With transition-state theory on HSE06-D3(BJ)//r2SCAN+rVV10, we obtain for the reaction [C2H3O2]* + Ru(EtCp)(dmpd) → dmpd* + [C2H3O2]Ru(EtCp) (Ru(EtCp)(dmpd) = (2,4-dimethylpentadienyl)(ethylcyclopentadienyl)ruthenium) at a full inhibitor layer of acetic acid (bound by AcOH + NH2* → C2H3O2* + NH3; 4.3 per nm²) on amorphous Si3N4 with 4.3 NH2 and 4.3 NH per 100 Å² of surface (1.16 nm² cell, gas at 10 Pa) (remark: not checked against measurements; from a constrained structure, not a true saddle; its edge-sharing tetrahedra may be unusually reactive; one patch of a glass that a learned potential made; the final products' energy is unknown; the slab has a lower form; with estimated vibrations) a log10 of the site-normalised net rate (s⁻¹) at 150 °C, parallel reactions not considered of -59.3, a log10 of the site-normalised net rate (s⁻¹) at 250 °C, parallel reactions not considered of -48.1 and a log10 of the site-normalised net rate (s⁻¹) at 350 °C, parallel reactions not considered of -40.5.
Calculations on the reaction O-ZrCl3* + H2O + H2O → O-ZrCl2(OH)* + HCl + H2O (co-reactant's ligand exchange; following O-H* + ZrCl4 → O-ZrCl3* + HCl; the grafted Zr is bonded to one O and one OH of the surface) on alpha-cristobalite SiO2 (101) surface, single silanol coverage 4.9 /nm² (1.63 nm² cell) with transition-state theory on ωB97M-V//r2SCAN+rVV10 (remark: r2SCAN+rVV10 missed its lab check on barriers; the products lie above the transition state) yield a log₁₀ of the first-order rate constant for reaction from the adsorbed state, in s⁻¹, at 100 °C of -3.3, a log₁₀ of the first-order rate constant for reaction from the adsorbed state, in s⁻¹, at 200 °C of 0.3, a log₁₀ of the first-order rate constant for reaction from the adsorbed state, in s⁻¹, at 300 °C of 2.7 and a log₁₀ of the first-order rate constant for reaction from the adsorbed state, in s⁻¹, at 400 °C of 4.4.
With r2SCAN-D4/SMD//B3LYP-D4 with no outer waters, we obtain for the aqueous conversion of [RuO2F2(OH)]⁻ (trigonal bipyramidal, triplet) to [RuO2F2(OH)]⁻ (trigonal bipyramidal, singlet) (remark: not checked against measurements) a standard-state Gibbs free energy change (25 °C) of 11.8 kJ/mol.
Calculations on Al(CH3)3F adsorbed on Mo(110) with rev-vdW-DF2 (remark: some starts fell apart, so it may be short-lived) yield a d_min(Al–Mo), adsorbate Al to surface Mo of 3.05 Å, a d_min(C–Mo), adsorbate C to surface Mo of 2.39 Å, a d_min(H–Mo), adsorbate H to surface Mo of 2.08 Å, a d_min(F–Mo), adsorbate F to surface Mo of 2.17 Å, a longest Al-C bond length in the adsorbate of 2.07 Å and a C-H bond length of the adsorbed species of 1.15 Å.
Calculations on a surface Rh atom (bonded to 9 Rh, and to Cl of the adsorbate; 0.1 Å above the adsorbate-free surface's top heavy atom; one of 7 alike) beside the adsorbed product of the step MoCl5 → MoCl4* + Cl* on bare Rh(111) (coverage 1.01 per nm²) with PBEsol ΔSCF on r2SCAN+rVV10 geometries (remark: its lab check passed, but had no case like this; the product may have lower forms) yield a BE(Rh 3d5/2) relative to the Fermi edge with single-line experimental calibration of 306.87 eV and a Rh 3d5/2 CLS relative to the substrate component of -0.35 eV.
With HSE06 on r2SCAN geometries, we obtain for a Ga atom (bonded to 4 O; 3.60 Å from the defect) at interstitial H (charge +1; as a hydroxyl; nearest metals In at 2.6 Å, In at 2.6 Å, In at 2.7 Å, Ga at 2.8 Å and Ga at 2.8 Å) in InGaZnO4 in a low-density amorphous state at 5.53 g/cm³ (remark: such values missed their lab check; a learned potential made the glass; includes a lasting rearrangement of the glass) a C_Q (e²qQ/h) of ⁷¹Ga of -26.3 MHz.
With transition-state theory on PBE0-D3(BJ), we obtain for the gas-phase reaction BMe2(NHMe) → BHMe2 + HN=CH2 (remark: not checked against measurements; the saddle lies below the separated products) a log10 of the first-order rate coefficient at the high-pressure limit, in s⁻¹, at 200 °C of -15.8, a log10 of the first-order rate coefficient at the high-pressure limit, in s⁻¹, at 300 °C of -10.7 and a log10 of the first-order rate coefficient at the high-pressure limit, in s⁻¹, at 400 °C of -7.2.
With PBEsol on HSE06 geometries, we obtain for F on O's site next to interstitial H in HfZrO4 in Pc (polar orthorhombic phase, Hf and Zr in alternate (001) planes, charge +1, spin 1/2, on the O site with 1 Hf and 2 Zr at a mean 2.11 Å, about C1 symmetry, nucleus: Hf with 7 O at 2.04 to 2.27 Å, 3.22 Å from the atom with the most spin) (remark: this charge is never the stable one) an atomic spin population (Voronoi partitioning) of 0.097 electrons.
Calculations on a parallel bilayer of H-MoTe2 midway between AbA BcB and AbA CaC stacking (at -1% biaxial strain, sites lettered from the bottom, anions in capitals) with HSE06-D3(BJ) on r2SCAN+rVV10 geometries (remark: not checked against measurements; sensitive to the layer spacing, which this method didn't relax) yield an energy measured from that of the AbA BcB registry of 39.81 meV per unit cell.
Calculations on the gas-phase dissociation GeMeCl → GeCl + CH3 with ωB97M-V//ωB97X-D3(BJ) (remark: not checked against measurements) yield an energy required to break the bond at T = 0 K of 2.71 eV.
Calculations on bis(tert-butylimido)bis(dimethylamido)molybdenum adsorbed on a full inhibitor layer of ethanol (bound by EtOH + OH* → C2H5O* + H2O; 5.4 per nm²) on amorphous Al2O3 with 7.2 OH per nm² (1.11 nm² cell) with transition-state theory on r2SCAN+rVV10 (remark: not checked against measurements; crowded by its periodic images; one patch of a glass that a learned potential made; the slab has a lower form; with estimated vibrations) yield an activation energy of non-dissociative desorption at 250 °C (Arrhenius) of 0.73 eV, a log10 of the frequency factor for molecular desorption in s⁻¹ at 250 °C of 19.7, a log10 of the molecular desorption rate constant in s⁻¹ at 150 °C of 11.0 and a log10 of the molecular desorption rate constant in s⁻¹ at 250 °C of 12.7.
With RPBE, we obtain for Ag5Ba in P6/mmm (remark: not checked against measurements) a total Fermi surface area, summed over both spins of 20.5 Å⁻², a ⟨v_F⟩ of 7.95 ×10⁵ m/s and a DOS at E_F of 0.558 states/(eV atom).
Calculations on the gas-phase reaction NbCl5(PMe3) → NbCl5 + PMe3 with ωB97M(2)//PBE0-D3(BJ) (remark: not checked against measurements) yield a bond dissociation enthalpy (BDE) at 298 K of 131.2 kJ/mol.
With PBEsol on HSE06 geometries, we obtain for silicon-site tungsten (W_Si) in 4H-carborundum in P63mc (4H polytype, charge +1, spin 1/2, on the quasi-cubic site of Si, about Cs symmetry, nucleus: C with 3 Si at 1.89 to 1.91 Å and 1 W at 2.01 Å, 2.01 Å from the atom with the most spin) an isotropic ¹³C hyperfine coupling constant of -12.2 MHz, an axial component b of the carbon-13 hyperfine tensor (A∥ = a + 2b) of 1.69 MHz and an atomic spin population (Voronoi partitioning) of 0.033 electrons.
With HSE06 on r2SCAN geometries, we obtain for an O atom (bonded to 2 In and 1 Ga; to 3 In and 1 Ga without the defect; 2.89 Å from the defect) at an O vacancy holding one H (charge -1; as H on metal; the missing O was bonded to 2 In and 1 Ga; nearest metals Ga at 1.9 Å, In at 2.2 Å, In at 2.5 Å, In at 3.5 Å and In at 3.7 Å) in amorphous InGaZnO_x (In/Ga/Zn molar ratio 3/1/1) (remark: such values missed their lab check; a learned potential made the glass; it may ionize in a larger cell; metals trap two of the electrons, and in HSE06 such forms are almost never as stable as charge +1) a ¹⁷O quadrupole coupling constant (C_Q) of 4.48 MHz.
Calculations on the reaction Mg(C5H5)2(g) → MgC5H5* + C5H5* (dissociative adsorption; MgC5H5 goes to the N atom and C5H5 to the Al atom) at two bonded surface atoms (bare Al and bare N) on clean AlN (10-10) facet (1.23 nm² cell) with HSE06-D3(BJ)//r2SCAN+rVV10 (remark: not checked against measurements; crowded by its periodic images) yield a binding energy before reaction (negative if bound) of -3.94 eV.
With RPBE//rev-vdW-DF2, we obtain for the CH3NC(CH3)NCH2/CoSi(100) adsorption system (Co/Si-terminated, 6.8 SiCl/nm² preadsorbed) (1.17 nm² cell) (remark: the same calculation in rev-vdW-DF2 missed its lab check on clean surfaces; the layer rearranges into a higher form than its reference, and a lower one may exist; an adsorbed state may be short-lived; the layer has a lower arrangement that the search missed) an adsorption energy, with more negative values meaning stronger binding of 0.50 eV and a change in adsorption energy relative to the clean surface (positive = weaker binding) of 2.32 eV.
Calculations on a freestanding (110) thin film (t = 0.47 nm) of elemental tantalum in Im-3m (2 atomic layers, 300 K, current along [1-1-1]) with PBEsol on rescaled r2SCAN geometries (remark: not checked against measurements) yield a width-normalized ballistic conductance of 10.5 G₀/nm, a ballistic conductance per unit area of 1.76 ×10¹⁵ S/m², a per-area ballistic conductance ratio (G/A)/(G/A)_bulk of 0.977 and an electrical conductivity normalized to the bulk value for the same constant relaxation time of 0.853.
With PBEsol ΔSCF on r2SCAN+rVV10 geometries, we obtain for a surface Al atom (bonded to 6 Ru and Al, and to O of the adsorbate; 0.1 Å above the adsorbate-free surface's top heavy atom) beside reacted NO (split into N (on Al and Ru) and O (on Al and Ru)) on bare RuAl (110) substrate (coverage 1.00 per nm²) (remark: its lab check passed, but had no case like this; its calibration, in a metal, may not carry over; other products may be lower) a BE(Al 2p3/2) relative to the Fermi edge with single-line experimental calibration of 72.14 eV.
With transition-state theory on HSE06-D3(BJ)//r2SCAN+rVV10, we obtain for the reaction PH2* → PH* + H* (decomposition of an adsorbed fragment; the group's H moves to a surface Si atom that is two bonds from its site, and its P atom bonds to a surface Si atom that is bonded to its site) at the two atoms of one dimer (Si-PH2 and Si-H) on otherwise clean Si(001)-2×1 with one P atom in the nearest top site of the same kind that isn't bonded to the site (2.36 nm² cell) (remark: r2SCAN+rVV10 missed its lab check on barriers; a bare dimer is flat rather than buckled in some state; a structure isn't fully relaxed; its electronic state is in doubt) a common logarithm of the reaction rate constant over the barrier (s⁻¹) at T = 400 °C of 5.4, a common logarithm of the reaction rate constant over the barrier (s⁻¹) at T = 600 °C of 7.0, a common logarithm of the reaction rate constant over the barrier (s⁻¹) at T = 800 °C of 8.0 and a common logarithm of the reaction rate constant over the barrier (s⁻¹) at T = 1000 °C of 8.7.
Calculations on the reaction Ge(O)H2(g) + e⁻ → GeH2⁺(g, loosely bound complex) + O⁻(g) + e⁻ with CCSD(T)//ωB97X-D3(BJ) (remark: not checked against measurements) yield a reaction threshold energy from thermochemistry at 0 K of 12.12 eV.
With LC-ωPBE-D3(BJ)/SMD//B3LYP-D4, we obtain for the aqueous reaction H2O2 + Ti(OH)3(OSi(OH)3) → Ti(OH)3(OOH) + Si(OH)4 (undissociated molecules at 1 mol/L in pure water, no explicit solvent) (remark: checked against only a few measurements) a ΔG at 25 °C of 7.5 kJ/mol.
With ωB97M-V//ωB97X-D3(BJ), we obtain for gaseous SiMeF3 (name: trifluoro(methyl)silane) (remark: the ion is at best metastable) an AEA of -0.95 eV.
Calculations on rutile TiO2 with 2 Al for Ti and 1 O vacancy in 8 formula units (lowest arrangement found, (101) film clamped to the lattice of IrO2, space group P1, the ideal rutile cell's axes) with DFT-LDA (remark: the same calculation in r2SCAN+rVV10 missed its lab check; r2SCAN+rVV10 missed a lab check of how strain shifts anatase's soft mode; undoped rutile TiO2 comes out much too soft) yield a soft-mode frequency (E ∥ a) of 271 cm^-1, a soft-mode frequency (E ∥ b) of 271 cm^-1, a polar soft-mode frequency ω_SM along c of 124 cm^-1, a soft-mode share of the a-axis lattice permittivity of 0.10, a relative weight of the soft mode in the phonon part of the permittivity (E ∥ b) of 0.12 and a soft-mode fraction of the ionic dielectric tensor component ε_ion,cc of 0.14.
Calculations on an isolated Al⁰–Sr⁰ atom pair (lowest electronic state found, spin-unrestricted) with scalar-relativistic r2SCAN yield a net number of unpaired electrons at 0.2 Å of 1, a net number of unpaired electrons at 0.25 Å of 1, a net number of unpaired electrons at 0.3 Å of 3, a net number of unpaired electrons at 0.35 Å of 3, a net number of unpaired electrons at 0.4 Å of 1 and a net number of unpaired electrons at 0.45 Å of 1.
Calculations on the gas-phase reaction GeMe3(OCH2CF3) → GeMe3 + OCH2CF3 with a collision-limit estimate on PBE0-D3(BJ) (remark: not checked against measurements) yield an upper bound on log10(k∞/s⁻¹) at 200 °C of -22.8, an upper bound on log10(k∞/s⁻¹) at 300 °C of -15.3 and an upper bound on log10(k∞/s⁻¹) at 400 °C of -10.1.
With HSE, we obtain for polar orthorhombic (Pca21) Hf0.5Zr0.5O2 with Sn on 12.5% of the cation sites (stress-free, one quasi-random Hf14Zr14Sn4O64 cell, single domain, axis 1 the long one and 3 along the polarization as counted from fluorite) (remark: not checked against measurements) a piezoelectric tensor component d33 of -4.3 pm/V, a piezoelectric tensor component d31 of -15.9 pm/V, a piezoelectric tensor component d32 of -0.9 pm/V, a piezoelectric tensor component d15 of -9.3 pm/V, a piezoelectric tensor component d24 of 4.4 pm/V and an effective d33,f of a film clamped by its substrate, along c of -6.10 pm/V.
Calculations on a vacancy on the oxygen sublattice (V_O) in hafnon (hafnium(IV) silicate) (charge -1, spin 1/2, about Cs symmetry, nucleus: O with 1 Si at 1.59 Å and 2 Hf at 2.02 to 2.76 Å, 2.76 Å from the atom with the most spin) with r2SCAN on HSE06 geometries (remark: this charge is never the stable one) yield an e²qQ/h for ¹⁷O of -3.14 MHz and an atomic spin population (Voronoi partitioning) of 0.017 electrons.
Calculations on NiSnY in Pnma (r2SCAN structure, axes b < a < c) with r²SCAN yield an areal ballistic conductance for transport normal to the (111) plane of 0.475 ×10¹⁵ S/m².
Calculations on the reaction Ti(CH3CH(CH3)O)3* → Ti(CH3CH(CH3)O)2* + CH3CH(CH3)O* on Si-terminated C49-TiSi2(021) (axes a < c < b) with harmonic transition-state theory on RPBE//rev-vdW-DF2 (remark: the surface itself rearranges) yield a log10 of the reverse reaction rate per site in s⁻¹ at unit coverages and 300 °C of 8.0.
Calculations on the etch step (*Si)2(*SiH)SiF + HF(g) + H2O(g) → (*Si)2SiF2 + *SiH2 + H2O(g) (HF breaking the Si-Si dimer bond, with H2O as the proton's relay; biaxially strained by +2%) on (100) silicon with a 2×1 dimer reconstruction and every dimer atom singly H-terminated (1.23 nm² cell) with r2SCAN+rVV10 (remark: the saddle covers only part of the step) yield a transition-state shift in the cell's outward dipole moment, referenced to the surface before the step of 0.46 e Å, a net charge on the reacting F atom at the transition state from Hirshfeld population analysis of -0.16 e and a net charge on the reacting O atom at the transition state from Hirshfeld population analysis of -0.07 e.
With r²SCAN, we obtain for germanium in Fd-3m (in tension along [211], other stresses relaxed) a minimum phonon frequency over q-points commensurate with a small supercell at a tensile strain of 17.5% (excluding acoustic modes at Γ, imaginary given as negative) of 1.99 THz.